{"compound": "In₂Ga₄Te₃S₃", "system": "antimony on the tellurium site (Sb(Te)) (next to 1 Ga and 2 In) in a sheet, Sb doping level: 16.7%", "method": "HSE06", "remark": "doubtful", "work function Φ [eV]": 5.62}